First-principles data

[PBEsol on HSE06 geometries] InGaZnO4 [P2/m, monoclinic], W(Ga), Ga and Zn ordered in rows, charge +2, spin 1/2, about Cs symmetry, nucleus: Zn with 4 O at 1.92 to 2.06 Å, 3.3 Å from the atom with the most spin, mean of 2 alike (remark: sensitive to the k-mesh; the isotropic part lacks core polarization): isotropic hyperfine coupling constant of ⁶⁷Zn = 0.14 MHz, axial component (A∥ − A_iso)/2 of the ⁶⁷Zn hyperfine tensor = 0.08 MHz